{"formula": "HfCl₄ on Ir(111) bearing a (2×2) quarter layer of O at fcc sites", "case": "coverage 0.98 per nm², intact", "xc": "r²SCAN+rVV10", "net Bader charge on the adsorbate [e]": 0.19, "work function change on adsorption [eV]": 0.28}
{"formula": "Ru(cyclo[CCHCHCHCHCH]) adsorbed on Al-terminated RuAl(100)", "xc": "rev-vdW-DF2", "net Bader charge on the adsorbate [e]": -2.08, "work function change on adsorption (one adsorbate per 1.07 nm²) [eV]": 0.18, "highest harmonic wavenumber of the adsorbate [cm-1]": 3106}